Calculated properties

SevenNet-0 (machine-learned potential) gives LuNbO4 (Cmmm) a formation energy of -3.06 eV per atom.